Compound & Space group & System & Functional & Result \\
\hline
HfZr3Ge4Sb4 & I4mm & - & PET-OMAD-S (machine-learned potential) & enthalpy of formation -0.66 eV/atom \\
TaSr2RbO5 & No. 71 & on the lattice of RbBa2TaO5 & TASK & calculated minimum vertical band gap 4.378 eV \\